Simulation summary

According to GGA-PBEsol, Sr2TiSnO6 (I4/m) has an energy of formation of -2.73 eV per atom. At the GGA-PBEsol level, ordered Cd$_{0.5}$Zn$_{0.5}$S$_{0.25}$Te$_{0.75}$ (Cm) shows an energy of formation of -0.43 eV per atom. According to AM05, ordered PtGe$_{0.25}$Si$_{0.75}$ (Cmc2$_1$) has an energy of formation of -0.69 eV per atom. At the LDA level, SnPbSeTe (R3m) shows an energy of formation of -0.37 eV per atom. According to PET-OMAD-S (machine-learned potential), the ruthenium palladium germanide RuPdGe$_2$ (Pmc2$_1$) has an energy of formation of -0.42 eV per atom. At the LDA level, the aluminum scandium nitride AlSc$_2$N$_3$ (C2/m) (C2/m ordered phase, 50% dissimilar pairs) shows an energy of formation of -2.23 eV per atom. At the PBE+D2 level, the magnesium zinc selenide MgZn$_5$Se$_6$ (Pmm2) (remark: doubtful: it includes the strain energy of another functional's geometry) shows an energy of formation of -0.73 eV per atom. According to r²SCAN, the barium lead zirconium oxide BaPbZr$_2$O$_6$ (P4/mmm) has an energy of formation of -3.18 eV per atom. At the GGA-PBEsol level, the hafnium zirconium chromium nitride HfZr$_2$CrN$_4$ (C2/m) shows an energy of formation of -1.57 eV per atom. At the PET-MAD-S 1.6 (machine-learned potential) level, an ultrathin sheet of GeSc$_2$Se$_2$Te$_2$ (remark: doubtful: it includes the strain energy of another functional's geometry) shows an energy of formation of -1.22 eV per atom. According to GGA-PBEsol, B2PN (P-4m2) has an energy of formation of -0.38 eV per atom. According to r²SCAN, Ca$_3$AsTaO$_7$ (I4mm) (remark: doubtful: it includes the strain energy of another functional's geometry) has an energy of formation of -2.71 eV per atom. According to r²SCAN, the manganese cobalt boride MnCoB$_2$ (I$\bar{4}$m2) (remark: doubtful: it includes the strain energy of another functional's geometry) has an energy of formation of -0.36 eV per atom. According to GGA-PBE, KSrFe4As4 (C2/m) has an energy of formation of -0.31 eV per atom. At the GGA-PBE level, the tantalum oxide Ta$_2$O$_5$ (I4/mmm) shows an energy of formation of -2.83 eV per atom. Measurements on Ta2O5 (phase not stated) find a formation enthalpy of -489 kcal/mol, or -3.029 eV/atom (298 K). According to r2SCAN+rVV10, TiWAl2Co2 (Pm) (remark: doubtful: it includes the strain energy of another functional's geometry) has an energy of formation of -0.23 eV per atom.